Ca(OH)2·5H2O [P1] / r²SCAN / net magnetic moment μ: 0.0 Bohr magnetons per atom
LuCrO3 [Pnma] / r²SCAN / weak magnetic polarization (μ0M): 18.5 mT
RbKSn2I6 (rubidium potassium tin iodide) [R3] / r2SCAN+rVV10 / ρ_calc: 4.16 g/cm3 / E_coh per atom: 2.69 eV/atom
TlCu2InSe4 [I-4] / HSE06 / computed electronic band gap: 0.2 eV
BeB2O4 [Cc] / r²SCAN / shear modulus: 179 GPa / elastic modulus: 434 GPa
NaBaSb [P63/mmc] / HSEsol / cell volume per atom: 34 Å^3/atom
U2Si (uranium silicide) [Cmcm], spin-paired calculation / r²SCAN / E_f: -0.2 eV/atom
CeU2O6 (cerium uranium oxide) [P-1] / HSE06 / HSE06 band gap: 1.28 eV
CsCuTe [Cmcm] / GGA-PBE / computed minimum vertical gap between the valence and conduction bands: 1.82 eV
SrNi3O6 [C2/m] / r2SCAN+rVV10 / cell volume per atom: 12 Å^3/atom
Na2Co3S4 (sodium cobalt sulfide) [Cm] / r²SCAN / cell volume per atom: 19 Å^3/atom
LiMnTe2 (lithium manganese telluride) [Pnnm] / r²SCAN / energy above the convex hull of competing phases: 26 meV/atom / DOS at EF: 0.18 per eV per atom
Mn2CrHf2N5 (manganese chromium hafnium nitride) [R-3m] / r2SCAN+rVV10 / cell volume per atom: 11 Å^3/atom
CsLiPtSe3 [P21/m], gap: HSE06, wavelength: 589, thickness: 500 / PBE with spin-orbit coupling, by independent particles and with the shift to HSE06's gap / independent-particle electronic dielectric constant ε∞ with SOC: 8.91
RbAuF2 (rubidium gold fluoride) [Pa-3] / r²SCAN / cell volume per atom: 22 Å^3/atom
intermetallic LiZrPtIn [F-43m] / optB86b-vdW / cell volume per atom: 17 Å^3/atom
Y7Rh3 [P63mc] / r²SCAN / ρ_calc: 5.95 g/cm3 / E_coh per atom: 5.12 eV/atom
NH2Cl3 [P21/m] / r2SCAN+D4 / cell volume per atom: 18 Å^3/atom
KAlO2 [P41212] / HSE06 / computed electronic band gap: 5.5 eV
LaPt2O4 (lanthanum platinum oxide) [I41/a] / GGA-PBE / cell volume per atom: 13 Å^3/atom
LiRaTeF [P4/nmm] / HSE06 / net magnetic moment μ: 0.0 Bohr magnetons per atom
Ti2Be2CN2 [R-3m] / r²SCAN / ρ_calc: 4.35 g/cm3 / energy above the convex hull of competing phases: 70 meV/atom / E_coh per atom: 6.11 eV/atom / DOS at EF: 0.25 per eV per atom
TcO3·H2O [Cm], bands: r2scan / constrained RPA (on r2SCAN's bands without spin) / cRPA Hubbard U for the frontier d bands: 2.8 eV / Hund's exchange JH of the frontier d bands from constrained RPA: 0.24 eV / correlation strength U/W of the frontier d bands from constrained RPA: 0.66 / interionic electron-transfer cost normalised to the hopping-induced spread of the orbitals: 0.86
Rb2PdS2 [Immm] / r2SCAN+rVV10 / E_f: -1.1 eV/atom
Mn4SnSe2 [I4/mmm] / r²SCAN / ρ_calc: 5.09 g/cm3 / energy above the convex hull of competing phases: 99 meV/atom / E_coh per atom: 3.49 eV/atom
Sr2HfZrO6 (strontium hafnium zirconium oxide) [Fm-3m] / GGA-PBE / cell volume per atom: 14 Å^3/atom
Ni6Ge2Si [P-62m] / GGA-PBE / shear modulus: 38.1 GPa / elastic modulus: 106 GPa
Rb2Lu3AuO6 [R-3m] / HSE06 / computed electronic band gap: 3.6 eV
Mg2Ag [Pnma] / GGA-PBE / shear modulus: 20 GPa / elastic modulus: 53 GPa
BaZr2SnS6 [Pmc21] / r²SCAN / net magnetic moment μ: 0.0 Bohr magnetons per atom
YCrTeO6 [P-31c] / PBEsol+DMFT at 600 K / magnetic-ion contribution to the states at the poorer edge of the DMFT gap (0 if there is no gap or a wide band sets it): 66 % / average long-lived magnetic moment of the Cr atoms from DMFT: 2.9 Bohr magnetons
Be2B [P-62m] / GGA-PBE / compression modulus: 158 GPa [expt.: Be2B (Fm-3m): bulk modulus = 126 GPa (ceramic, ultrasonic velocity)]